DFT results

r2SCAN meta-GGA run on amorphous InGaZnO4, O atom (bonded to 1 In, 1 Ga and 2 Zn; 3.18 Å from the defect) at an O vacancy (charge +2; the missing O was bonded to 2 In and 2 Ga; nearest metals Ga at 2.2 Å, In at 2.3 Å, Ga at 2.3 Å, In at 2.7 Å and Zn at 3.0 Å) (remark: such values missed their lab check; a learned potential made the glass; includes a lasting rearrangement of the glass) finished: NQCC C_Q for ¹⁷O = 3.09 MHz, asymmetry ηQ of the quadrupole coupling tensor = 0.85
HSE06 on r2SCAN geometries run on amorphous phase of In-Ga-Zn-O with 1:1:2 cation stoichiometry, O atom (of a hydroxyl; neighbours Zn at 2.00 Å (which has 4 O), Zn at 2.04 Å (4 O), In at 2.39 Å (6 O); H at 0.967 Å; 0.97 Å from the defect) at an O vacancy holding two H (charge +2; as one H on metal and a hydroxyl; the missing O was bonded to 2 In and 2 Zn; nearest metals In at 2.0 Å, Zn at 2.5 Å, In at 2.8 Å, Zn at 3.1 Å and Zn at 3.5 Å) (remark: such values missed their lab check; a learned potential made the glass) finished: NQCC C_Q for ¹⁷O = -6.36 MHz, asymmetry ηQ of the quadrupole coupling tensor = 0.23
LAK on r2SCAN geometries run on amorphous phase of In-Ga-Zn-O with 1:4:1 cation stoichiometry, O atom (bonded to 3 Ga; 3.88 Å from the defect) (the higher in coupling of 2 such) at interstitial H (charge +1; as a hydroxyl; nearest metals In at 2.4 Å, Ga at 2.5 Å, Ga at 2.6 Å, Ga at 2.8 Å and Ga at 3.0 Å) (remark: such values missed their lab check; a learned potential made the glass) finished: NQCC C_Q for ¹⁷O = 4.69 MHz
LAK on r2SCAN geometries run on amorphous In-Ga-Zn oxide (In:Ga:Zn = 5:1:3), O atom (bonded to 3 In and 1 Zn; 3.40 Å from the defect) at interstitial H (charge +1; as a hydroxyl; nearest metals In at 2.5 Å, In at 2.7 Å, Zn at 2.8 Å, In at 2.9 Å and In at 3.0 Å) (remark: such values missed their lab check; a learned potential made the glass) finished: NQCC C_Q for ¹⁷O = 1.34 MHz
r2SCAN meta-GGA run on amorphous phase of In-Ga-Zn-O with 3:1:1 cation stoichiometry, O atom (bonded to 4 In; to 3 In without the defect; 2.61 Å from the defect) at interstitial H (charge -1; as H on metal; nearest metals In at 1.8 Å, Ga at 1.9 Å, In at 2.8 Å, In at 3.0 Å and In at 3.2 Å) (remark: such values missed their lab check; a learned potential made the glass; usually not the lowest form at this charge) finished: NQCC C_Q for ¹⁷O = -1.78 MHz, asymmetry ηQ of the quadrupole coupling tensor = 0.56
HSE06 on r2SCAN geometries run on amorphous In-Ga oxide (In:Ga = 1:5), O atom (bonded to 1 In and 2 Ga; 3.35 Å from the defect) at an O vacancy holding one H (charge +1; as H on metal; the missing O was bonded to 1 In and 2 Ga; nearest metals Ga at 1.8 Å, In at 2.2 Å, Ga at 2.3 Å, Ga at 3.4 Å and Ga at 3.7 Å) (remark: such values missed their lab check; a learned potential made the glass) finished: NQCC C_Q for ¹⁷O = 5.77 MHz
HSE06 on r2SCAN geometries run on amorphous In-Ga-Zn oxide (In:Ga:Zn = 2:1:2), O atom (bonded to 2 In and 2 Zn; 2.70 Å from the defect) at interstitial H (charge -1; as a hydroxyl; nearest metals Ga at 2.4 Å, Zn at 2.4 Å, Zn at 2.6 Å, Zn at 2.7 Å and Zn at 2.9 Å) (remark: such values missed their lab check; a learned potential made the glass; metals trap two of the electrons, and in HSE06 such forms are almost never as stable as charge +1; includes a lasting rearrangement of the glass) finished: NQCC C_Q for ¹⁷O = 2.04 MHz
r2SCAN meta-GGA run on amorphous In-Zn oxide (In:Zn = 1:3), O atom (bonded to 2 In and 2 Zn; 2.95 Å from the defect) at interstitial H (charge -1; as a hydroxyl; nearest metals Zn at 2.2 Å, In at 2.4 Å, Zn at 2.5 Å, In at 2.6 Å and Zn at 2.6 Å) (remark: such values missed their lab check; a learned potential made the glass; it may ionize in a larger cell; metals trap two of the electrons, and in HSE06 such forms are almost never as stable as charge +1; includes a lasting rearrangement of the glass) finished: NQCC C_Q for ¹⁷O = 1.77 MHz, asymmetry ηQ of the quadrupole coupling tensor = 0.56
HSE06 on r2SCAN geometries run on amorphous phase of In-Ga-Zn-O with 2:1:1 cation stoichiometry, O atom (bonded to 1 In, 1 Ga and 1 Zn at 1.83 to 2.17 Å), defect-free, quenched sample 7 (remark: such values missed their lab check; a learned potential made the glass) finished: NQCC C_Q for ¹⁷O = 5.29 MHz
r2SCAN meta-GGA run on amorphous In-Ga oxide (In:Ga = 3:1), O atom (bonded to 3 In at 2.05 to 2.10 Å), defect-free, quenched sample 2 (remark: such values missed their lab check; a learned potential made the glass) finished: NQCC C_Q for ¹⁷O = 5.40 MHz, asymmetry ηQ of the quadrupole coupling tensor = 0.33
r2SCAN meta-GGA run on amorphous phase of In-Ga-Zn-O with 5:1:6 cation stoichiometry, O atom (bonded to 1 In, 1 Ga and 1 Zn at 1.84 to 2.15 Å), defect-free, quenched sample 1 (remark: such values missed their lab check; a learned potential made the glass) finished: NQCC C_Q for ¹⁷O = 5.16 MHz, asymmetry ηQ of the quadrupole coupling tensor = 0.45
LAK on r2SCAN geometries run on a-In-Ga-O (cation ratio In:Ga = 1:1), O atom (bonded to 2 In and 1 Ga; 3.23 Å from the defect) at an O vacancy (charge +2; the missing O was bonded to 2 In and 1 Ga; nearest metals In at 2.2 Å, In at 2.2 Å, Ga at 2.3 Å, Ga at 3.5 Å and Ga at 3.5 Å) (remark: such values missed their lab check; a learned potential made the glass) finished: NQCC C_Q for ¹⁷O = 4.32 MHz